With vdW-DF3-opt2, we obtain for Pt2ZnGe2 in P-3m1 (at 8 GPa) a volume of 16 Å³/atom.
Calculations on SrPd4O8 in R-3m (+3% biaxial strain in the (0001) plane) with r2SCAN meta-GGA yield a volume of 15 Å³/atom.
With DFT (PBEsol), we obtain for Ca4NiS6 in R-3c a volume of 20 Å³/atom.
Calculations on MgZnO2 in P3m1 with PET-OMAD-S (machine-learned potential) yield a volume of 12 Å³/atom.